AgHg2Br5 (Cm, No. 8) by HSE06 → theoretical E_g^dir 2.36 eV
Mg3N2 (P-3m1, No. 164) by HSE06 → theoretical E_g^dir 2.84 eV, crystal density 2.95 g/cm3, energy relative to competing phases 132 meV atom⁻¹; vs experimental value: Mg3N2 (Ia-3): density 2.704 g/cm³ (X-ray); Mg3N2 (anti-bixbyite, Ia-3): band gap 2.8 eV